Simulation summary

HfGeSi4N8 (I-4)
functional: PW91
remark: doubtful: it includes the strain energy of another functional's geometry
excess enthalpy over a mechanical mixture of I4̄2d GeSi₂N₄ and I4̄2d HfSi₂N₄: 59.89 meV/atom

Al₃AsPSb (C222₁)
functional: PBE0
computed band gap: 2.37 eV

tetragonal CsAuI3 (I4/mmm)
functional: GGA-PBEsol
enthalpy of formation: -1.01 eV/atom

ordered ZnTe₀.₇₅Se₀.₂₅ (P4̄3m)
functional: PBE+D3(BJ)
enthalpy of formation: -0.44 eV/atom